Calculated properties

Calculations on the ordered Rb₀.₈K₀.₂F(001) surface (I4/m, #87) (11.1 Å film) with SCAN+rVV10 (remark: doubtful: it includes the strain energy of another functional's geometry) yield a surface energy of 0.25 J/m2.
Calculations on the RhNiCuZn(110) surface (F-43m, #216) (8.2 Å film) with HSE06 (remark: doubtful: it includes the strain energy of another functional's geometry) yield a surface energy of 0.90 J/m2.